DFT results

At the a mean-field microkinetic model on rev-vdW-DF2 (worse than guessing on published processes) level, thermal-mode ALD Ir on Ir(111) (precursor: IrCl(CO)<sub>3</sub>, co-reactant: CH<sub>3</sub>OH) (doses: 10 Pa for 2 s then 100 Pa for 10 s, with 5 s purges) (remark: this model missed its lab check; the model has no sink for the precursor's carbon, so any that stays limits growth; by-products leave only because the model's crowding weakens their binding; unlimited, CVD-like growth from an endless supply of gas; growth may be false, as it's under a layer whose volatility is assumed) shows a net Ir atom uptake per ALD cycle at 200 °C of 0.25 atoms/nm².